DFT results

We ran r2SCAN+rVV10 on a Rh adatom on Ag(111) (unreacted with the surface) (remark: this method missed its lab check) and found that its binding energy against the free atom (positive if bound) is 2.78 eV.